DFT (r2SCAN) run on TiSc₂As₃ (I4/mmm) finished: nearest neighbours (Ti–As) = 2.61 Å, nearest neighbours (Sc–As) = 2.68 Å
DFT (r2SCAN) run on Sc2PdCu2 (P4/mbm) finished: plasma frequency = 4.22 eV, rms Fermi velocity = 4.01 ×10⁵ m/s, resistivity times mean free path = 12.2 ×10⁻¹⁶ Ω m², lowest plasma frequency = 3.94 eV, highest plasma frequency = 4.35 eV, resistivity times mean free path along best axis = 11.9 ×10⁻¹⁶ Ω m²